DFT (PBEsol) gives FeIrSi8 (iron iridium silicide) (Cmmm, No. 65) a crystallographic density D_x of 5.295 g/cc, a nearest-neighbor distance averaged over all atoms of 2.307 Å, an a of 5.390 Å, a unit-cell edge length b of 10.28 Å, a c-axis length of 5.350 Å and an Ir-site bond length averaged over the 8 nearest neighbours of 2.422 Å.

r2SCAN meta-GGA predicts that HfRhP (hafnium rhodium phosphide) (F-43m, No. 216) has a crystallographic density D_x of 9.944 g/cc, a nearest-neighbor distance averaged over all atoms of 2.568 Å, an a of 5.931 Å and a P-site bond length averaged over the 4 nearest neighbours of 2.568 Å.